Simulation summary

Crystal & System & Theory & Remark & Result \\
\hline
otherwise H-passivated Si(001)-2×1 surface & reaction SiH3CH3(g) → SiH3* + CH3* (dissociative adsorption) at the two atoms of one dimer (bare Si and bare Si), 2.36 nm² cell & transition-state theory on RPBE//r²SCAN+rVV10 & r2SCAN+rVV10 missed its lab check on barriers & log10 of the rate of crossing the barrier in s⁻¹ (from the gas at 1 Torr, per free site, 400 °C) -8.8; log10 of the rate of crossing the barrier in s⁻¹ (from the gas at 1 Torr, per free site, 600 °C) -6.3; log10 of the rate of crossing the barrier in s⁻¹ (from the gas at 1 Torr, per free site, 800 °C) -4.6; log10 of the rate of crossing the barrier in s⁻¹ (from the gas at 1 Torr, per free site, 1000 °C) -3.5 \\
low-cristobalite SiO$_2$(101) carrying 4.9 single silanol (≡Si–OH) sites per nm² & etch step (*O)3SiF + HBr(g) → (*O)2SiBrF + *OH (HBr breaking the Si-O back bond), 1.63 nm² cell & transition-state theory on HSE06-D3(BJ)//r²SCAN+rVV10 with a ωB97M-V cluster correction & r2SCAN+rVV10 missed its lab check on barriers & log10 of the rate of crossing the barrier in s⁻¹ (from the gas at 1 Torr, per free site, 25 °C) -18.2; log10 of the rate of crossing the barrier in s⁻¹ (from the gas at 1 Torr, per free site, 250 °C) -9.5; log10 of the rate of crossing the barrier in s⁻¹ (from the gas at 1 Torr, per free site, 600 °C) -4.8; log10 of the rate constant of crossing the barrier in s⁻¹ (from the adsorbed state, 25 °C) -13.5; log10 of the rate constant of crossing the barrier in s⁻¹ (from the adsorbed state, 250 °C) -2.6; log10 of the rate constant of crossing the barrier in s⁻¹ (from the adsorbed state, 600 °C) 3.2 \\